r2SCAN+rVV10 run on Na4MoO5 [C2/m] finished: energy of formation = -2.04 eV per atom
r²SCAN run on Mn2(BO3)(CO3) [P1] finished: largest atomic moment = 4.04 μB, magnetisation = 0.00 T, lead of parallel spins over the best other order = -2 meV per magnetic atom
PBE run on LuB3O6 [Ibam] finished: energy of formation = -2.70 eV per atom
r2SCAN+U run on Sr3Fe2W2O12 [P-4] finished: energy of formation = -2.53 eV per atom
r²SCAN run on ZrNbSn [P63/mmc] finished: energy of formation = -0.32 eV per atom
r2SCAN+rVV10 run on CsRb2Au3P2 [R-3m] finished: net moment = 0.00 μB per atom
r2SCAN+U+rVV10 run on KCo2O3 [Cm] finished: net moment = 0.00 μB per atom
r²SCAN run on LuAuO2 [R-3m] finished: density = 10.74 g/cm³, energy above competing phases = 58 meV/atom, cohesive energy = 5.78 eV/atom